DFT (r2SCAN) predicts that Mg2Ni3In3 (space group P63/mcm) has a nearest neighbours (Ni–In) of 2.60 Å and a nearest neighbours (Mg–Ni) of 2.68 Å. DFT (r2SCAN) predicts that ScNb₂Pd₉ (space group I4/mmm) has a states at the Fermi level per eV per atom of its element (Sc 3d) of 0.30, a states at the Fermi level per eV per atom of its element (Nb 4d) of 0.75 and a states at the Fermi level per eV per atom of its element (Pd 4d) of 0.13. hybrid DFT (HSE06) predicts that NaSr₂InBr₆ (space group R3) has a calculated least direct gap of 4.10 eV and a calculated band gap with spin-orbit coupling of 4.06 eV. DFT (r2SCAN) gives ScHf₂Al₃ (space group Imma) a net moment of 0.1 μB/atom. DFT (r2SCAN) predicts that Zr₄IrPd₃ (space group Pm) has a nearest neighbours (Zr–Ir) of 2.71 Å and a nearest neighbours (Zr–Pd) of 2.74 Å. DFT (r2SCAN) gives ZrAu (space group P4/mmm) a net moment of 0.0 μB/atom. DFT (r2SCAN) gives NbIrGa (space group P-62m) an electrons per atom (filled shells, Ga 4p) of 2.3 and a band centre from the Fermi level (filled shells, Ga 4p) of -4.00 eV. DFT (r2SCAN) predicts that Yb₂O₂Se (space group P3̄m1) has a net moment of 0.4 μB/atom. DFT (r2SCAN) gives Sr5LaMg6 (space group Immm) a wavelength (dip in reflectance) of 480 nm and a reflectance (dip in reflectance) of 50 %. r2SCAN+rVV10 predicts that S (space group Cc) has an electrons per atom (filled shells, S 3p) of 4.1 and a band centre from the valence band top (filled shells, S 3p) of -3.56 eV. r2SCAN+rVV10 gives CaLaBi (space group I4/mmm) an electrons per atom (filled shells, La 5d) of 2.4, a band centre from the Fermi level (filled shells, La 5d) of -1.48 eV, an electrons per atom (filled shells, La 4f) of 0.2, a band centre from the Fermi level (filled shells, La 4f) of -1.10 eV, an electrons per atom (filled shells, Bi 6s) of 1.7 and a band centre from the Fermi level (filled shells, Bi 6s) of -10.87 eV. DFT (r2SCAN) gives LaCoZn2Ga (space group P4/mmm) a nearest neighbours (Co–Ga) of 2.26 Å, a nearest neighbours (Co–Zn) of 2.30 Å and a nearest neighbours (La–Zn) of 3.23 Å. DFT (r2SCAN) predicts that Hf₄C₂Te (space group R3̄m) has a band centre from the Fermi level (filled shells, Te 5p) of -4.40 eV. DFT (r2SCAN) gives Ba₄La₂RuSbO₁₂ (space group C2/m) a mean Bader basin volume (Ba) of 23.7 Å³, a mean Bader basin volume (La) of 17.4 Å³, a mean Bader basin volume (Ru) of 9.8 Å³, a mean Bader basin volume (Sb) of 8.9 Å³ and a mean Bader basin volume (O) of 14.2 Å³. r2SCAN+U predicts that CrTiF₅ (space group C2/m) has a nearest neighbours (Ti–F) of 1.92 Å and a nearest neighbours (Cr–F) of 1.96 Å. DFT (r2SCAN) predicts that SrBi2Ta2O9 (space group Aea2) has a mean Bader charge (Sr) of 1.64 e, a mean Bader charge (Bi) of 1.97 e, a mean Bader charge (Ta) of 3.03 e and a mean Bader charge (O) of -1.29 e. DFT (r2SCAN) predicts that W3Mn3C (space group Fd-3m) has a plasma frequency of 1.91 eV, a rms Fermi velocity of 2.30 ×10⁵ m/s, a resistivity times mean free path of 34.9 ×10⁻¹⁶ Ω m² and a spin polarisation of current of 5 %. DFT (r2SCAN) gives SrAu₄In₂Al (space group R3̄m) a volume of 22 Å³/atom. r2SCAN+rVV10 gives NaScIn2I6 (space group R3) an energy above hull of 50 meV/atom, a cohesive energy of 2.96 eV/atom, a density of 4.51 g/cm³ and a formation energy with spin-orbit coupling of -1.010 eV/atom. r2SCAN+rVV10 predicts that CsRbBeBr₄ (space group P2₁/m) has a nearest neighbours (Be–Br) of 2.18 Å, a nearest neighbours (Rb–Br) of 3.36 Å and a nearest neighbours (Cs–Br) of 3.66 Å. r2SCAN+rVV10 gives MnN₄H₈Cl₂ (space group C2/m) a net moment of 0.0 μB/atom. r2SCAN+rVV10 predicts that C₂₆H₂₆N₂O₃S (space group P1) has an energy above hull of 177 meV/atom, a cohesive energy of 5.00 eV/atom and a density of 1.40 g/cm³. r2SCAN+rVV10 predicts that Rb₆CdBr₈ (space group Fm3̄m) has an energy of formation of -1.8 eV/atom. DFT (r2SCAN) predicts that Mg₂Au₃Ga (space group P3̄m1) has an absorption of a small sphere in water (400 to 700 nm) of 8.5 μm²/μm³ and an absorption of a small sphere in water (700 to 1350 nm) of 2.5 μm²/μm³. DFT (r2SCAN) predicts that Mo₄Fe₂C (space group Fd3̄m) has an electrons per atom (filled shells, Mo 4d) of 5.2, a band centre from the Fermi level (filled shells, Mo 4d) of -3.03 eV, an electrons per atom (filled shells, Fe 3d) of 6.6, a band centre from the Fermi level (filled shells, Fe 3d) of -2.99 eV, an electrons per atom (filled shells, C 2p) of 3.2 and a band centre from the Fermi level (filled shells, C 2p) of -5.07 eV. r2SCAN+rVV10 predicts that K₂HgSnS₄ (space group C2) has a nearest neighbours (Sn–S) of 2.37 Å, a nearest neighbours (Hg–S) of 2.39 Å and a nearest neighbours (K–S) of 3.04 Å. r2SCAN+rVV10 gives trigonal Te (space group P3121) a mean Bader basin volume (Te) of 34.2 Å³. DFT (r2SCAN) predicts that MgTa₂Pd₉ (space group I4/mmm) has an energy of formation of -0.5 eV/atom. r2SCAN+rVV10 gives InSbSe₃ (space group Cmc2₁) a gap slope with pressure of -59.2 meV/GPa, a calculated gap slope with log volume of 1.76 eV, a calculated least direct gap slope with log volume of -0.14 eV and a hydrostatic bulk modulus of 29.7 GPa. DFT (r2SCAN) gives MgAg₅Zn₆ (space group Immm) a width of hyperbolic range of 0.00 eV and a mean interband ε2 from 800 to 2500 nm of 16. DFT (r2SCAN) gives BaIr4Ge6 (space group Fmm2) an electrons per atom (filled shells, Ge 4p) of 2.7 and a band centre from the Fermi level (filled shells, Ge 4p) of -4.05 eV. r2SCAN+U gives Zn3Mn2O7 (space group Cmc21) an effective density of valence states at 300 K of 5.5e+20 per cm³, a distance to the next valence band of its spin of 0.00 eV and a distance to the valence top of the other spin of 0.08 eV.